Computed values

Crystal & System & Functional & Remark & Result \\
\hline
gaseous AlH(NiPr2) & name: (diisopropylamido)hydridoaluminium & G0W0@ωB97X-D3(BJ)//ωB97X-D3(BJ) & not checked against measurements & binding energy of occupied level 13 counted down from the HOMO, degenerate levels counted once 14.2 eV; binding energy of occupied level 14 counted down from the HOMO, degenerate levels counted once 14.7 eV; binding energy of occupied level 15 counted down from the HOMO, degenerate levels counted once 14.9 eV; binding energy of occupied level 16 counted down from the HOMO, degenerate levels counted once 15.6 eV; binding energy of occupied level 17 counted down from the HOMO, degenerate levels counted once 16.5 eV; binding energy of occupied level 18 counted down from the HOMO, degenerate levels counted once 18.2 eV \\
gaseous As(SiMe3)Cl2 & name: dichloro(trimethylsilyl)arsine & G0W0@ωB97X-D3(BJ)//ωB97X-D3(BJ) & not checked against measurements & binding energy of occupied level 13 counted down from the HOMO, degenerate levels counted once 22.4 eV; binding energy of occupied level 14 counted down from the HOMO, degenerate levels counted once 23.4 eV; binding energy of occupied level 15 counted down from the HOMO, degenerate levels counted once 24.6 eV; binding energy of occupied level 16 counted down from the HOMO, degenerate levels counted once 25.6 eV \\
gaseous Ir(chd) & name: (1,3-cyclohexadiene)iridium & G0W0@ωB97X-D3(BJ)//ωB97X-D3(BJ) & not checked against measurements & binding energy of occupied level 13 counted down from the HOMO, degenerate levels counted once 12.9 eV; binding energy of occupied level 14 counted down from the HOMO, degenerate levels counted once 14.1 eV; binding energy of occupied level 15 counted down from the HOMO, degenerate levels counted once 14.8 eV; binding energy of occupied level 16 counted down from the HOMO, degenerate levels counted once 15.7 eV; binding energy of occupied level 17 counted down from the HOMO, degenerate levels counted once 16.8 eV; binding energy of occupied level 18 counted down from the HOMO, degenerate levels counted once 17.4 eV \\
gaseous TaCl3(OiPr) & name: trichloro(isopropoxo)tantalum & G0W0@ωB97X-D3(BJ)//ωB97X-D3(BJ) & not checked against measurements & binding energy of occupied level 13 counted down from the HOMO, degenerate levels counted once 14.5 eV; binding energy of occupied level 14 counted down from the HOMO, degenerate levels counted once 14.5 eV; binding energy of occupied level 15 counted down from the HOMO, degenerate levels counted once 15.7 eV; binding energy of occupied level 16 counted down from the HOMO, degenerate levels counted once 16.4 eV; binding energy of occupied level 17 counted down from the HOMO, degenerate levels counted once 17.2 eV; binding energy of occupied level 18 counted down from the HOMO, degenerate levels counted once 20.2 eV \\
gaseous Pt(O2CH) & name: (formato)platinum & G0W0@ωB97X-D3(BJ)//ωB97X-D3(BJ) & not checked against measurements & binding energy of occupied level 13 counted down from the HOMO, degenerate levels counted once 17.0 eV; binding energy of occupied level 14 counted down from the HOMO, degenerate levels counted once 20.3 eV; binding energy of occupied level 15 counted down from the HOMO, degenerate levels counted once 30.5 eV; binding energy of occupied level 16 counted down from the HOMO, degenerate levels counted once 33.5 eV \\
gaseous S(OiPr)2 & name: diisopropoxosulfur & G0W0@ωB97X-D3(BJ)//ωB97X-D3(BJ) & - & binding energy of occupied level 13 counted down from the HOMO, degenerate levels counted once 15.8 eV; binding energy of occupied level 14 counted down from the HOMO, degenerate levels counted once 17.5 eV; binding energy of occupied level 15 counted down from the HOMO, degenerate levels counted once 19.1 eV; binding energy of occupied level 16 counted down from the HOMO, degenerate levels counted once 19.8 eV \\